First-principles data

An O atom (bonded to 2 In and 2 Ga; 3.90 Å from the defect) at interstitial H (charge +1; as a hydroxyl; nearest metals Zn at 2.4 Å, Ga at 2.4 Å, In at 2.6 Å, In at 2.6 Å and In at 2.7 Å) in amorphous In-Ga-Zn-O (In:Ga:Zn = 1:2:1) was studied in r2SCAN (remark: such values missed their lab check; a learned potential made the glass), where its electric quadrupole coupling constant C_Q of the O-17 nucleus equals 4.39 MHz and its asymmetry parameter of the nuclear quadrupole interaction equals 0.47.
An O atom (bonded to 4 In; 3.02 Å from the defect) at interstitial H (charge -1; as H on metal; nearest metals Zn at 1.6 Å, Zn at 1.7 Å, In at 2.9 Å, In at 3.3 Å and Zn at 3.6 Å) in amorphous In-Zn oxide (In:Zn = 2:1) was studied in HSE06 on r2SCAN geometries (remark: such values missed their lab check; a learned potential made the glass; usually not the lowest form at this charge; includes a lasting rearrangement of the glass), where its electric quadrupole coupling constant C_Q of the O-17 nucleus equals -2.86 MHz.
An O atom (neighbours In at 2.09 Å (which has 4 O), In at 2.11 Å (6 O), In at 2.29 Å (5 O), In at 2.49 Å (7 O); 2.86 Å from the defect) at an O vacancy holding two H (charge 0; as two H on metals; the missing O was bonded to 2 In and 2 Ga; nearest metals In at 1.9 Å, Ga at 2.1 Å, In at 2.1 Å, Ga at 2.9 Å and Ga at 3.4 Å) in amorphous oxide of In and Ga in the atomic ratio 2:1 was studied in HSE06 on r2SCAN geometries (remark: such values missed their lab check; a learned potential made the glass; includes a lasting rearrangement of the glass), where its electric quadrupole coupling constant C_Q of the O-17 nucleus equals 2.16 MHz and its asymmetry parameter of the nuclear quadrupole interaction equals 0.11.
An O atom (bonded to 4 Zn; 3.82 Å from the defect) at interstitial H (charge -1; as a hydroxyl; nearest metals Zn at 2.3 Å, Zn at 2.3 Å, Zn at 2.4 Å, Zn at 2.6 Å and Zn at 2.9 Å) in amorphous oxide of Ga and Zn in the atomic ratio 1:5 was studied in r2SCAN (remark: such values missed their lab check; a learned potential made the glass; it may ionize in a larger cell; metals trap two of the electrons, and in HSE06 such forms are almost never as stable as charge +1; includes a lasting rearrangement of the glass; the sign means little, as η is near 1), where its electric quadrupole coupling constant C_Q of the O-17 nucleus equals -1.68 MHz and its asymmetry parameter of the nuclear quadrupole interaction equals 0.94.
An O atom (bonded to 1 In and 2 Ga; 2.61 Å from the defect) at an O vacancy holding one H (charge -1; as H on metal; the missing O was bonded to 2 In and 2 Ga; nearest metals In at 1.8 Å, Ga at 2.0 Å, In at 2.1 Å, Ga at 2.5 Å and Ga at 3.7 Å) in amorphous oxide of In and Ga in the atomic ratio 1:2 was studied in HSE06 on r2SCAN geometries (remark: such values missed their lab check; a learned potential made the glass; metals trap two of the electrons, and in HSE06 such forms are almost never as stable as charge +1), where its electric quadrupole coupling constant C_Q of the O-17 nucleus equals 5.71 MHz.
An O atom (bonded to 3 In and 1 Ga; 3.00 Å from the defect) at interstitial H (charge -1; as a hydroxyl; nearest metals In at 2.3 Å, In at 2.4 Å, In at 2.7 Å, In at 2.9 Å and In at 2.9 Å) in amorphous oxide of In and Ga in the atomic ratio 3:1 was studied in r2SCAN (remark: such values missed their lab check; a learned potential made the glass; metals trap two of the electrons, and in HSE06 such forms are almost never as stable as charge +1), where its electric quadrupole coupling constant C_Q of the O-17 nucleus equals -1.94 MHz and its asymmetry parameter of the nuclear quadrupole interaction equals 0.60.
Within LAK on r2SCAN geometries, an O atom (bonded to 2 In and 1 Zn at 1.93 to 2.10 Å) in amorphous oxide of In and Zn in the atomic ratio 5:1 (quenched structure 7, no defects) (remark: such values missed their lab check; a learned potential made the glass) is found to have an electric quadrupole coupling constant C_Q of the O-17 nucleus of 4.27 MHz.
Within HSE06 on r2SCAN geometries, an O atom (bonded to 1 In, 2 Ga and 1 Zn; to 1 In, 1 Ga and 1 Zn without the defect; 2.48 Å from the defect) at an O vacancy holding one H (charge -1; as H on metal; the missing O was bonded to 2 Ga and 1 Zn; nearest metals Ga at 1.5 Å, Ga at 1.6 Å, Zn at 2.0 Å, Ga at 3.5 Å and Zn at 3.5 Å) in amorphous In-Ga-Zn-O (In:Ga:Zn = 1:3:2) (remark: such values missed their lab check; a learned potential made the glass; metals trap two of the electrons, and in HSE06 such forms are almost never as stable as charge +1) is found to have an electric quadrupole coupling constant C_Q of the O-17 nucleus of 2.29 MHz.
An O atom (bonded to 1 In and 3 Zn at 1.93 to 2.29 Å) (the lower in coupling of 2 such) in amorphous oxide of In and Zn in the atomic ratio 1:5 (quenched structure 3, no defects) was studied in r2SCAN with semicore states (remark: such values missed their lab check; a learned potential made the glass; the sign means little, as η is near 1), where its electric quadrupole coupling constant C_Q of the O-17 nucleus equals -2.25 MHz.
An O atom (bonded to 2 In and 1 Ga at 1.83 to 2.21 Å) in amorphous oxide of In and Ga in the atomic ratio 1:1 (quenched structure 8, no defects) was studied in LAK on r2SCAN geometries (remark: such values missed their lab check; a learned potential made the glass), where its electric quadrupole coupling constant C_Q of the O-17 nucleus equals 4.20 MHz.
Within LAK on r2SCAN geometries, an O atom (bonded to 1 In, 1 Ga and 1 Zn at 1.91 to 2.09 Å) in amorphous In-Ga-Zn oxide (In:Ga:Zn = 3:2:1) (defect-free, quenched sample 5) (remark: such values missed their lab check; a learned potential made the glass) is found to have an electric quadrupole coupling constant C_Q of the O-17 nucleus of 3.37 MHz.
An O atom (bonded to 2 Ga and 1 Zn; 2.80 Å from the defect) at interstitial H (charge -1; as a hydroxyl; nearest metals Zn at 2.4 Å, Ga at 2.5 Å, Ga at 2.6 Å, Zn at 2.7 Å and Ga at 3.0 Å) in amorphous oxide of Ga and Zn in the atomic ratio 1:1 was studied in LAK on r2SCAN geometries (remark: such values missed their lab check; a learned potential made the glass; metals trap two of the electrons; includes a lasting rearrangement of the glass), where its electric quadrupole coupling constant C_Q of the O-17 nucleus equals -4.65 MHz.
Within LAK on r2SCAN geometries, an O atom (bonded to 3 Ga; 1.91 Å from the defect) at an O vacancy (charge 0; the missing O was bonded to 3 Ga; nearest metals Ga at 1.2 Å, Ga at 1.7 Å, Ga at 2.6 Å, Ga at 3.1 Å and Ga at 3.1 Å) in amorphous oxide of Ga and Zn in the atomic ratio 5:1 (remark: such values missed their lab check; a learned potential made the glass; includes a lasting rearrangement of the glass) is found to have an electric quadrupole coupling constant C_Q of the O-17 nucleus of 5.19 MHz.
An O atom (bonded to 2 In and 1 Zn; 3.05 Å from the defect) at interstitial H (charge +1; as a hydroxyl; nearest metals Zn at 2.4 Å, In at 2.5 Å, Zn at 2.7 Å, In at 2.7 Å and Ga at 3.0 Å) in amorphous In-Ga-Zn oxide (In:Ga:Zn = 2:1:3) was studied in HSE06 on r2SCAN geometries (remark: such values missed their lab check; a learned potential made the glass; includes a lasting rearrangement of the glass), where its electric quadrupole coupling constant C_Q of the O-17 nucleus equals 5.68 MHz.
An O atom (bonded to 2 In and 2 Zn; to 1 In and 2 Zn without the defect; 2.60 Å from the defect) at an O vacancy holding two H (charge 0; as two H on metals; the missing O was bonded to 2 In and 2 Zn; nearest metals In at 2.1 Å, Zn at 2.2 Å, Zn at 2.4 Å, In at 2.8 Å and Zn at 3.0 Å) in amorphous In-Zn oxide (In:Zn = 1:2) was studied in HSE06 on r2SCAN geometries (remark: such values missed their lab check; a learned potential made the glass; includes a lasting rearrangement of the glass), where its electric quadrupole coupling constant C_Q of the O-17 nucleus equals 2.75 MHz.
An O atom (bonded to 1 Ga and 2 Zn; 2.89 Å from the defect) (the lower in coupling of 2 such) at interstitial H (charge -1; as H on metal; nearest metals Zn at 1.6 Å, Ga at 2.2 Å, Ga at 2.6 Å, Ga at 3.0 Å and Zn at 3.1 Å) in amorphous In-Ga-Zn-O (In:Ga:Zn = 1:1:4) was studied in LAK on r2SCAN geometries (remark: such values missed their lab check; a learned potential made the glass; usually not the lowest form at this charge; includes a lasting rearrangement of the glass), where its electric quadrupole coupling constant C_Q of the O-17 nucleus equals 4.26 MHz.
Within LAK on r2SCAN geometries, an O atom (bonded to 2 Ga and 1 Zn at 1.82 to 2.01 Å) in amorphous oxide of Ga and Zn in the atomic ratio 2:1 (quenched structure 4, no defects) (remark: such values missed their lab check; a learned potential made the glass) is found to have an electric quadrupole coupling constant C_Q of the O-17 nucleus of 4.88 MHz.
Within HSE06 on r2SCAN geometries, an O atom (bonded to 3 Ga; 2.01 Å from the defect) at interstitial H (charge +1; as a hydroxyl; nearest metals Ga at 2.3 Å, Ga at 2.6 Å, In at 2.7 Å, Zn at 3.0 Å and Ga at 3.2 Å) in amorphous In-Ga-Zn-O (In:Ga:Zn = 1:4:1) (remark: such values missed their lab check; a learned potential made the glass) is found to have an electric quadrupole coupling constant C_Q of the O-17 nucleus of 4.89 MHz.
Within r2SCAN, an O atom (neighbours In at 2.00 Å (which has 4 O), In at 2.08 Å (6 O), In at 2.14 Å (4 O); 3.24 Å from the defect) at an O vacancy holding one H (charge -1; as H on metal; the missing O was bonded to 3 In and 1 Zn; nearest metals Zn at 1.7 Å, In at 1.9 Å, In at 2.0 Å, In at 2.4 Å and Ga at 3.7 Å) in amorphous In-Ga-Zn oxide (In:Ga:Zn = 2:1:1) (remark: such values missed their lab check; a learned potential made the glass; it may ionize in a larger cell; metals trap two of the electrons, and in HSE06 such forms are almost never as stable as charge +1; the sign means little, as η is near 1) is found to have an electric quadrupole coupling constant C_Q of the O-17 nucleus of -5.48 MHz and an asymmetry parameter of the nuclear quadrupole interaction of 0.92.
Within HSE06 on r2SCAN geometries, an O atom (bonded to 1 In and 2 Ga; to 2 In and 2 Ga without the defect; 3.22 Å from the defect) at an O vacancy with one H 2.7 Å away (charge -1; as H on metal; the missing O was bonded to 2 In and 1 Ga; the metals nearest to the vacant site are In at 1.5 Å, Ga at 1.7 Å, In at 2.9 Å, Zn at 3.2 Å and In at 3.3 Å) in amorphous In-Ga-Zn-O (In:Ga:Zn = 3:1:1) (remark: such values missed their lab check; a learned potential made the glass; metals trap two of the electrons, and in HSE06 such forms are almost never as stable as charge +1; includes a lasting rearrangement of the glass) is found to have an electric quadrupole coupling constant C_Q of the O-17 nucleus of 5.00 MHz.
An O atom (bonded to 1 In, 1 Ga and 1 Zn; 2.78 Å from the defect) at an O vacancy with one H 3.4 Å away (charge -1; as H on metal; the missing O was bonded to 3 In and 1 Ga; the metals nearest to the vacant site are Ga at 1.5 Å, Zn at 1.9 Å, Ga at 2.2 Å, Zn at 3.2 Å and Ga at 3.3 Å) in glassy InGaZnO4 was studied in HSE06 on r2SCAN geometries (remark: such values missed their lab check; a learned potential made the glass; metals trap two of the electrons, and in HSE06 such forms are almost never as stable as charge +1), where its electric quadrupole coupling constant C_Q of the O-17 nucleus equals 5.41 MHz.
Within HSE06 on r2SCAN geometries, an O atom (bonded to 3 In; 3.88 Å from the defect) at an O vacancy holding two H (charge +2; as one H on metal and a hydroxyl; the missing O was bonded to 4 In; nearest metals In at 2.0 Å, In at 2.3 Å, In at 2.4 Å, In at 2.9 Å and In at 4.0 Å) in amorphous In2O3 (remark: such values missed their lab check; a learned potential made the glass) is found to have an electric quadrupole coupling constant C_Q of the O-17 nucleus of 5.57 MHz.
Within LAK on r2SCAN geometries, an O atom (bonded to 2 Ga; 1.78 Å from the defect) at interstitial H (charge +1; as a hydroxyl; nearest metals Ga at 2.5 Å, Ga at 2.6 Å, In at 2.8 Å, Ga at 2.8 Å and In at 2.9 Å) in amorphous oxide of In and Ga in the atomic ratio 1:5 (remark: such values missed their lab check; a learned potential made the glass) is found to have an electric quadrupole coupling constant C_Q of the O-17 nucleus of -4.27 MHz.
An O atom (bonded to 3 Ga; 3.69 Å from the defect) at interstitial H (charge -1; as a hydroxyl; nearest metals Ga at 2.4 Å, Ga at 2.6 Å, Ga at 2.6 Å, Ga at 2.7 Å and Ga at 2.8 Å) in glassy Ga2O3 was studied in HSE06 on r2SCAN geometries (remark: such values missed their lab check; a learned potential made the glass; metals trap two of the electrons; includes a lasting rearrangement of the glass), where its electric quadrupole coupling constant C_Q of the O-17 nucleus equals 5.58 MHz.
Within LAK on r2SCAN geometries, an O atom (bonded to 1 In, 1 Ga and 2 Zn; 3.81 Å from the defect) at interstitial H (charge +1; as a hydroxyl; nearest metals In at 2.5 Å, In at 2.6 Å, In at 2.7 Å, Ga at 2.7 Å and Zn at 3.0 Å) in amorphous In-Ga-Zn-O (In:Ga:Zn = 5:1:6) (remark: such values missed their lab check; a learned potential made the glass) is found to have an electric quadrupole coupling constant C_Q of the O-17 nucleus of 1.83 MHz.
Within LAK on r2SCAN geometries, an O atom (bonded to 1 Ga and 3 Zn; 3.83 Å from the defect) at an O vacancy (charge +2; the missing O was bonded to 1 Ga and 2 Zn; nearest metals Zn at 2.3 Å, Zn at 2.4 Å, Zn at 2.9 Å, Ga at 3.0 Å and Ga at 3.1 Å) in amorphous In-Ga-Zn-O (In:Ga:Zn = 1:3:6) (remark: such values missed their lab check; a learned potential made the glass; includes a lasting rearrangement of the glass) is found to have an electric quadrupole coupling constant C_Q of the O-17 nucleus of -4.40 MHz.
An O atom (bonded to 4 Zn; 3.81 Å from the defect) at interstitial H (charge +1; as a hydroxyl; nearest metals Zn at 2.4 Å, Zn at 2.4 Å, Zn at 2.6 Å, Zn at 2.6 Å and In at 2.6 Å) in amorphous oxide of In and Zn in the atomic ratio 1:3 was studied in r2SCAN (remark: such values missed their lab check; a learned potential made the glass), where its electric quadrupole coupling constant C_Q of the O-17 nucleus equals -2.08 MHz and its asymmetry parameter of the nuclear quadrupole interaction equals 0.29.
An O atom (bonded to 3 In and 1 Zn; 3.50 Å from the defect) at an O vacancy with one H 4.8 Å away (charge -1; as H on metal; the missing O was bonded to 1 In and 2 Zn; the metals nearest to the vacant site are In at 1.4 Å, Zn at 2.0 Å, Zn at 2.5 Å, Zn at 3.1 Å and Zn at 3.3 Å) in amorphous In-Ga-Zn oxide (In:Ga:Zn = 1:1:2) was studied in HSE06 on r2SCAN geometries (remark: such values missed their lab check; a learned potential made the glass; metals trap two of the electrons, and in HSE06 such forms are almost never as stable as charge +1), where its electric quadrupole coupling constant C_Q of the O-17 nucleus equals -2.37 MHz.
Within LAK on r2SCAN geometries, an O atom (bonded to 1 Ga and 3 Zn at 1.90 to 2.10 Å) in amorphous Ga-Zn oxide (Ga:Zn = 1:2) (defect-free, quenched sample 6) (remark: such values missed their lab check; a learned potential made the glass) is found to have an electric quadrupole coupling constant C_Q of the O-17 nucleus of -2.82 MHz.